| crystal | case | method | result |
|---|---|---|---|
| [Sc(NH₃)(H₂O)₇]³⁺(aq) | square antiprismatic, singlet | ωB97M-V/SMD//B3LYP-D4 with no outer waters | Sc–N(NH₃) WBI 0.37; Sc–Ow Wiberg bond index (min) 0.29; greatest Sc–Ow Wiberg index among the water ligands 0.34 |
| [Sc(NH₃)(OH)(H₂O)₄]²⁺ dissolved in water | octahedral, singlet | ωB97M-V/SMD//B3LYP-D4 with no outer waters | Sc–N(NH₃) WBI 0.35; Sc–OH Wiberg bond index 1.01; Sc–Ow Wiberg bond index (min) 0.29; greatest Sc–Ow Wiberg index among the water ligands 0.36 |